First-principles data

We ran DFT-r2SCAN on an O atom (bonded to 3 In and 1 Ga; 2.43 Å from the defect) at an O vacancy (charge 0; the missing O was bonded to 3 In and 1 Ga; nearest metals In at 1.5 Å, Ga at 1.8 Å, In at 2.6 Å, In at 2.7 Å and Ga at 3.2 Å) in amorphous InGaZnO4 with a low mass density of 5.53 g cm⁻³ (remark: such values missed their lab check; a learned potential made the glass; includes a lasting rearrangement of the glass) and found that its C_Q(¹⁷O) is 2.36 MHz and its quadrupolar asymmetry parameter ηQ is 0.20.